DFT results

| Compound | Space group | Case | Method | Result |
|---|---|---|---|---|
| PdPt2 | I4/mmm, #139 | - | SevenNet-0 (machine-learned potential) | mean atomic volume 15.6 Å³/atom |
| CuIn3 | P21/m | (110) surface, 7.1 Å film | r2SCAN+D4 | work function 4.02 eV |